Calculated properties

Sr₂F₂ClBr [P4mm, no. 99] | DFT-PBEsol | isotropically averaged refractive index n(λ → ∞) 1.775 | signed birefringence (nε − nω) -0.032
Ba4SbCl5 [Immm] | DFT-r2SCAN | isotropically averaged refractive index n(λ → ∞) 1.921